Within transition-state theory on rev-vdW-DF2//r2SCAN+rVV10, bis(acetylacetonato)dicarbonylruthenium adsorbed on a full inhibitor layer of acetylacetone (enol) (bound by Hacac → C5H7O2* + ½ H2; 2.5 per nm²), less one molecule per cell, on bare Ru(0001) slab (surface cell area 1.57 nm²) (remark: not checked against measurements; with estimated vibrations) is found to have an Arrhenius parameter E_a of molecular desorption at 250 °C of 1.41 eV, a base-10 logarithm of the rate constant for desorption of the intact molecule in s⁻¹ at 150 °C of 3.6, a base-10 logarithm of the rate constant for desorption of the intact molecule in s⁻¹ at 250 °C of 6.8 and a base-10 logarithm of the rate constant for desorption of the intact molecule in s⁻¹ at 350 °C of 9.0.
Within transition-state theory on ωB97M-V//r2SCAN+rVV10, the reaction Co(CO)2* + H2 → CoH(CO)2* + H* (with that H on an atom that held the fragment) on product state of O-H* + CoCp(CO)2 → O-Co(CO)2* + CpH on a-SiO2 at 4.1 OH nm⁻² (1.45 nm² supercell, gas pressure 10 Pa) (remark: not checked against measurements; a higher saddle may lie on the way; a lower path may exist; one patch of a glass that a learned potential made; other bonds change too; the precursor's own reaction is doubtful; the slab has a lower form; with estimated vibrations) is found to have a log10 of the rate constant from the adsorbed state in s⁻¹ at 250 °C of 2.5.
Within r2SCAN+rVV10, HfCl4 adsorbed on a full inhibitor layer of dichlorodimethylsilane (bound by SiMe2Cl2 + H* → SiC2H6Cl* + HCl; 3.3 per nm²), less one molecule per cell, on amorphous HfO2 surface bearing 6.7 OH groups per nm² (surface cell area 1.19 nm²) (remark: not checked against measurements; one patch of a glass that a learned potential made) is found to have an adsorption energy of the intact molecule, negative when bound of -1.22 eV.
Within RPBE//r2SCAN+rVV10, the reaction C2H5S* → C2H5* + S* at a full inhibitor layer of diethyl disulfide (bound by Et2S2 → 2 C2H5S*; 2.8 per nm²) on bare TiN(100) (1.78 nm² cell) (remark: r2SCAN+rVV10 missed its lab check on layers' densities and losses; a lower path may exist) is found to have an activation barrier of 2.18 eV.